Calculated properties

β-Ga2O3, Li–Zn complex (LiGa–ZnGa), charge 0, spin 1/2, on the Ga site with 4 O at a mean 1.84 Å and the Ga site with 4 O at a mean 1.84 Å, about C1 symmetry, nucleus: Ga with 4 O at 1.82 to 1.87 Å, 1.87 Å from the atom with the most spin
functional: HSE06
remark: the isotropic part lacks core polarization
isotropic ⁶⁹Ga hyperfine coupling a: -75.4 MHz
axial ⁶⁹Ga hyperfine coupling b (A∥ = a + 2b): 1.33 MHz

ScAl (Pm-3m), S migration by the interstitial mechanism
functional: r2SCAN+rVV10 + harmonic transition-state theory on rescaled r2SCAN geometries and vibrations
remark: not checked against measurements; the whole cell distorts at a saddle, so it may depend much on the cell's size; most of the impurity would be trapped at vacancies, so a measured diffusivity would be lower
log10 of the diffusivity in m²/s (100 °C): -21.1
log10 of the diffusivity in m²/s (400 °C): -14.4
log10 of the diffusivity in m²/s (800 °C): -11.3
activation energy of diffusion (Arrhenius slope at 400 °C): 1.12 eV
log10 of the diffusion prefactor D0 in m²/s (400 °C): -6.0

clean m-ZrO2(-111), Cl atom (bonded to Si; Cl-Si 2.21 Å) of intact adsorbed Si2Cl6, θ = 0.75 nm⁻²
functional: r2SCAN ΔSCF on r2SCAN+rVV10 geometries
remark: not checked against measurements; at best metastable, as a reacted form is lower
core-level Cl 2p3/2 binding-energy shift (relative to Cl bonded to Si in gaseous Si2Cl6): -3.22 eV
initial-state part of the Cl 2p3/2 shift (relative to Cl bonded to Si in gaseous Si2Cl6): -1.83 eV
final-state (screening) part of the Cl 2p3/2 shift (relative to Cl bonded to Si in gaseous Si2Cl6): -1.39 eV

aqueous cleavage of the Si-H bond of SiH2(NH2)-H (a cluster model of hydrogen-rich nitride or polysilazane) by F⁻, explicit solvation by 3 further H2O, 1 mol dm⁻³ etchant, by an associative mechanism
functional: B3LYP-D4/C-PCM
remark: this method missed its lab check
Gibbs energy rise at 25 °C (between the two points that set ωB97M-V's barrier): 81.6 kJ/mol

Hf(N(CH3)2)4 + SiH2Cl2 → Hf(N(CH3)2)3(SiHCl2) + HN(CH3)2 (silylation, gas phase)
functional: ωB97M-V//ωB97X-D3(BJ)
Eckart tunneling factor at the highest transition state (100 °C): 1.3
Eckart tunneling factor at the highest transition state (200 °C): 1.2
Eckart tunneling factor at the highest transition state (300 °C): 1.1
Eckart tunneling factor at the highest transition state (400 °C): 1.1

clean Ru(0001) surface, one impact of a neutral 25 eV Ar atom, incidence ⊥ surface, two top-layer Ru atoms 1.49 and 1.54 Å off the incident axis, slab T = 0 K, depth from the top host atom (+ below, − above)
functional: r2SCAN molecular dynamics
remark: one trajectory, not a mean
kinetic energy of the slab (at 36.4 fs): 5.18 eV
kinetic energy of the slab (at 74.8 fs): 9.45 eV
kinetic energy of the slab (at 95.2 fs): 8.17 eV
kinetic energy of the slab (at 113.2 fs): 4.63 eV
kinetic energy of the slab (at 147.4 fs): 8.04 eV
kinetic energy of the slab (at 164.4 fs): 9.24 eV

wurtzite AlN with Ca on 8.33% of the cation sites and Ti on 8.33% of the cation sites, (0001) film at -3% biaxial strain, one quasi-random Al40Ca4Ti4N48 cell, lowest unconstrained path found for polarization reversal in 48 formula units
functional: HSE06 on r2SCAN+rVV10 geometries
computed band gap (at the transition state): 3.06 eV

N dangling bond back-bonded to two Si with H added, near the interface of Si3N4 with the polar faces of GaN, 4.6 Å into amorphous Si3N4 from interface 2 (N face, (000-1), of GaN)
functional: r²SCAN
remark: one site in one model; a lower structure may be missing; a form with H as a separate proton is probably lower; not checked against measurements
binding energy (positive if bound) relative to interstitial H 1.8 Å into the amorphous Si3N4 (Fermi level at the VBM of GaN): -0.57 eV